DFT results

formula & symmetry & theory & result \\
\hline
Ba$_2$Pt & R$\bar{3}$m & derived from the RPA on formation and cohesion (on PBEsol's orbitals) & RPA formation energy of the compound per Ba atom -0.93 eV \\
Ag$_2$TcF$_6$ & P4$_2$/mnm & a test of r²SCAN's magnetic order (no splitting calculated) & HSE06 mean altermagnetic band splitting 0.000 eV \\
Sr$_2$PtH$_4$ & I4/mmm & evGW0 from PBE & minimum direct band gap (evGW0) 2.17 eV \\
LiSrAs & Pnma & DFT (PBE) & crystal density 4.00 g/cm^3; energy relative to competing phases -62 meV atom⁻¹; atomization energy per atom 3.10 eV per atom \\
PtC$_2$O$_2$Cl$_2$ & Cmcm & r2SCAN meta-GGA & ion-clamped dielectric constant 2.58 \\
LiMn2N2 & P63/mmc & r2SCAN meta-GGA & E$_f$ -0.4 eV per atom \\
KSiBO$_4$ & Cm & G₀W₀@r²SCAN & computed smallest vertical QP gap minus fundamental QP gap (G₀W₀ without e–h interaction) 0.07 eV \\
MnBe$_2$P$_2$ & P$\bar{4}$m2 & r²SCAN+rVV10 & highest magnetic moment on any atom 3.95 μ_B; magnetization 0.00 T; energy of the lowest non-ferromagnetic order relative to the ferromagnetic state -205 meV per magnetic atom \\